DFT results

Pb2PtO2F2 in I4/mmm; OFR2; density of states within about 0.2 eV of the Fermi level 0.404 states/eV per atom
Ta2Nb2Ir5 in Immm; optB88-vdW; density of states within about 0.2 eV of the Fermi level 0.591 states/eV per atom
LiCoN in Pmn21, +3% (010) biaxial strain; PBEsol; density of states within about 0.2 eV of the Fermi level 0.549 states/eV per atom; energy relative to the unstrained cell 10.14 meV/atom; mean in-plane stress, positive in tension 5.599 GPa
rutile IrO2; r²SCAN; density of states within about 0.2 eV of the Fermi level 0.472 states/eV per atom